RPBE//r2SCAN+rVV10 predicts that the reaction CoCl2* + NH3(g) → CoCl2(NH3)* at a top Co atom (originally bonded to 5 O) on clean CoO(100) (1.42 nm^2 surface supercell) (remark: not checked against measurements) has a ΔE of ligand uptake of -0.25 eV. r2SCAN gives a Zn atom (bonded to 4 O; 2.74 Å from the defect) at an O vacancy (charge +2; the missing O was bonded to 1 In and 2 Ga; nearest metals In at 2.4 Å, Ga at 2.4 Å, Zn at 2.7 Å, Zn at 2.8 Å and Zn at 3.0 Å) in amorphous In-Ga-Zn oxide (In:Ga:Zn = 1:2:1) (remark: not checked against measurements; a learned potential made the glass; without the cell's charged background, about 0.2 eV higher per unit of positive charge; with the core hole its sign may differ) an initial-state contribution to the Zn 1s binding energy shift from the average over Zn atoms in the defect-free film of -0.42 eV and a Zn 1s binding energy shift without final-state effects, relative to the same atom in the absence of the defect of 0.04 eV. r2SCAN gives the point defect Si_i in zinc-blende SZn (remark: the spin is unsure; a lower state may be missing; the guest may have taken a host atom's site) a number of unpaired electrons per defect of charge +4 of 0.0, a number of unpaired electrons per defect of charge +2 of 0.0 and a number of unpaired electrons per defect of charge -2 of 0.0. TASK on r2SCAN geometries predicts that AlAs (F-43m) with C on 6.25% of the As sites (1.4×10²¹ cm⁻³) (periodic array of neutral dopants, at the undoped r2SCAN lattice, no spin-orbit coupling) (remark: not checked against measurements) has a Fermi level position below the valence band maximum of the undoped host at the same hole concentration with a jellium background of 0.231 eV. r2SCAN+rVV10 + harmonic transition-state theory on rescaled r2SCAN geometries and vibrations predicts that S migration by the interstitial mechanism in TiAlN2 (I41/amd) (at rest S takes a site of N and pushes that atom out, in the fastest direction, within the (001) plane, under 1 bar of S2, as if the solution stayed dilute and no compound formed) (remark: not checked against measurements; the small cell strains the interstitial, raising its energy; the small cell strains the saddle, raising its energy; one saddle of the network is mostly a move of host atoms, with an assumed prefactor; a lower path may have been missed) has a log10 permeability in atoms/(m·s) at 100 °C of -106.4, a log10 permeability in atoms/(m·s) at 400 °C of -51.5 and a log10 permeability in atoms/(m·s) at 800 °C of -25.8. PBEsol ΔSCF on r2SCAN+rVV10 geometries gives a C atom (in C9H17N2Zr; bonded to H, 2 C and Zr; one of 5 alike) of reacted ZrCp(NMe2)3 (split into C9H17N2Zr (on Si and Ti) and C2H6N (on Ti)) on clean C54-TiSi2(001) (areal coverage of 0.64 per square nanometer) (remark: its lab check passed, but had no case like this; the thin slab distorts; the surface is metastable, as it has a lower form; other products may be lower; a charge-transfer final state, so the main line may lie higher) a BE(C 1s) relative to the Fermi edge with single-line experimental calibration of 284.94 eV. HSE06 predicts that an Y_Zr-N_O pair in baddeleyite (O2Zr) (charge +3, spin 1/2, on the O site with 3 Zr at a mean 2.09 Å, about C1 symmetry, nucleus: N with 2 O at 1.34 to 1.36 Å and 2 Zr at 2.42 to 2.62 Å, part of the defect and with the most spin) has an a_iso(¹⁴N) of 41.3 MHz, a ¹⁴N dipolar HFCC A_dip (A∥ = A_iso + 2A_dip) of 40.1 MHz, a C_Q(¹⁴N) of 4.94 MHz, a quadrupolar asymmetry parameter η_Q of 0.41, a Voronoi atomic spin population ρ of 0.646 electrons and an integrated s spin density inside the atomic PAW sphere of 0.022 electrons. PBE0-D3(BJ)//ωB97X-D3(BJ) gives the reactant complex of the gas-phase reaction MoH2Cp2 + Si(NH2)(OSiH3)3 → MoH2(NH2)Cp + Si(OSiH3)3(cyclo[CHCHCHCHCH]) (singlet; second reactant: a molecular model of an amino group on oxide; surface modeled: silicon oxynitride) (remark: not checked against measurements) an enthalpy relative to the separated reactants at 298 K of -38.1 kJ mol⁻¹. RPBE predicts that a Va_Nb-C_i pair in cubic Nb (Im-3m, #229) (remark: not checked against measurements) has a formation energy relative to the most stable C site of 2.69 eV. PBE0-D3(BJ)//ωB97X-D3(BJ) gives the product complex of the vapor-phase ligand redistribution Ga(C2H5)F2 + Zn(C2H5)2 → Ga(C2H5)2F + Zn(C2H5)F (S = 0) (remark: not checked against measurements) an enthalpy relative to the separated reactants at 298 K of -160.3 kJ mol⁻¹. transition-state theory on rev-vdW-DF2//r2SCAN+rVV10 gives the reaction O-Si(NCO)3* + NH3 → O-Si(NCO)2(NH2)* + HNCO (co-reactant's ligand exchange; following O-H* + Si(NCO)4 → O-Si(NCO)3* + HNCO; the grafted Si is bonded to one O of the surface) on α-cristobalite SiO2(101) with a single-silanol density of 4.9 nm⁻² (slab area 1.63 nm² per cell) (remark: r2SCAN+rVV10 missed its lab check on barriers; other bonds change too; the reference surface relaxed to a lower form) a log10 of the first-order rate constant in s⁻¹ for barrier crossing from the adsorbed state at 300 °C of 4.7 and a log10 of the first-order rate constant in s⁻¹ for barrier crossing from the adsorbed state at 400 °C of 6.0. HSE06 on r2SCAN geometries predicts that AlAs (F-43m) with Te on 3.12% of the As sites (6.8×10²⁰ cm⁻³) (periodic array of neutral dopants, at the undoped r2SCAN lattice, no spin-orbit coupling) (remark: not checked against measurements) has a Fermi level relative to the conduction band minimum of the undoped host at the same electron concentration with a jellium background of 0.344 eV. RPBE//r2SCAN+rVV10 gives the reaction N-H* + N-Ti(OiPr)3* → (N)2Ti(OiPr)2* + iPrOH (later ligand exchange; following N-H* + Ti(OiPr)4 → N-Ti(OiPr)3* + iPrOH; the grafted Ti is bonded to one NH of the surface) on β-Si3N4(0001) surface with 6.0 NH2/nm² and 6.0 NH/nm² (slab area 1.50 nm² per cell) (remark: not checked against measurements) a ΔE_rxn,sep at the best site found of 1.13 eV. r2SCAN+rVV10 with HSE06 band edges predicts that the point defect P_i in CdTe (chemical potentials referenced to the elemental phases) (remark: a lower state may be missing; not checked against measurements) has a formation energy ΔE_f with the Fermi level at the center of the bandgap of 2.56 eV and a preferred defect charge q with the electron chemical potential at mid-gap of 1 e. HSE06//r2SCAN+rVV10 gives a single Ag adatom on monolayer 1T-ZrS2 (remark: the same calculation in r2SCAN+rVV10 missed its lab check on barriers; the program warned about an electronic state; may depend on the cell and k-mesh) a minimum activation energy for surface diffusion by hopping of 0.097 eV. RPBE//rev-vdW-DF2 gives atomic H adsorbed on Mo(110) precovered with 12.5 CO per nm² (1.12 nm² cell) (remark: the same calculation in rev-vdW-DF2 missed its lab check on clean surfaces) a ΔE_form, H2(g) reference of -0.12 eV and a ΔΔE_ads vs. clean surface (positive = weaker binding) of 0.46 eV. DD-r2SCAN predicts that a Va_Ga-Sc_Ga pair in GaN (energetically preferred configuration in each charge state) (remark: not checked against measurements) has a lowest principal value of the elastic dipole tensor for q = -1, E_F = E_VBM (positive = expansive) of 6.7 eV, an elastic dipole tensor, middle principal component, q = -1, E_F at VBM, positive if the defect expands the lattice of 12.0 eV and a maximum eigenvalue of the elastic dipole tensor P_ij for q = -1 and E_F = E_VBM (positive = expansive) of 13.3 eV. DD-RSH-CAM gives interstitial Ag in C (Fd-3m) (remark: a lower state may be missing; not converged with the cell's size; less sure for a partly filled d or f shell; this method missed its lab check) a (0/-1) thermodynamic transition level above the valence band edge of 3.05 eV and a (0/-1) thermodynamic transition level below the conduction band edge of 2.51 eV. r2SCAN+rVV10 predicts that the band of the symmetric Ge-B stretch of BH2 bonded to two Ge (one mode per cell) at the reacting site after the step B2H6(g) → BH3* + BH3(g) (at two bonded surface atoms (bare Ge and bare Ge)) on otherwise hydrogen-terminated Ge(110) surface (supercell cross-section 1.4 nm²) (remark: not checked against measurements; the product may have lower forms) has an infrared band strength per cell for out-of-plane polarisation of 0.4 km/mol. r2SCAN gives an O atom (bonded to 1 Ga and 3 Zn; 3.96 Å from the defect) at an O vacancy holding one H (charge +1; as H on metal; the missing O was bonded to 1 Ga and 3 Zn; nearest metals Ga at 1.7 Å, Zn at 2.0 Å, Zn at 2.1 Å, Zn at 2.6 Å and Zn at 3.4 Å) in amorphous In-Ga-Zn oxide (In:Ga:Zn = 1:3:6) (remark: such values missed their lab check; a learned potential made the glass; the sign means little, as η is near 1) a C_Q(¹⁷O) of -2.74 MHz and a η_Q of 0.98. RPBE//rev-vdW-DF2 predicts that the reaction RuO(chd)* → Ru(chd)* + O* on Ru(10-15) precovered with 11.8 O per nm² (1.35 nm² cell, chd: 1,3-cyclohexadiene) (remark: the layer rearranges into a higher form than its reference, and a lower one may exist; the search may have missed a lower arrangement of the layer; it binds differently on the clean surface) has a ΔE_a,app (covered − clean), with gas-phase reference states of 2.75 eV. vdW-DF2 predicts that W(CO)6 adsorbed on bare Al(111) (coverage 0.91 per nm², intact) (remark: the same calculation in r2SCAN+rVV10 missed its lab check; at best metastable, as a reacted form is lower in r2SCAN+rVV10) has an electronic adsorption energy ΔE_ads, exothermic negative of -0.37 eV. PBE0-D3(BJ)//ωB97X-D3(BJ) gives gaseous BMe3(OMe2) (name: (dimethyl ether)trimethylboron) (remark: not checked against measurements) a vertical ionization energy of 9.44 eV and an ionization energy (adiabatic) of 8.16 eV. HISS gives S on O's site next to a vacancy of O in wurtzite ZnO (P63mc) (net spin 0 μB at charge +2 and 1 μB at charge +1, in a metastable form at charge +1) (remark: one charge is never the lowest (negative U); from an extrapolated curve; such values missed their lab check) a reorganisation energy λ for q = +1, starting at the q = +2 equilibrium geometry of 1.25 eV and a Huang–Rhys factor on the q = +1 potential energy surface, starting from the q = +2 structure of 66.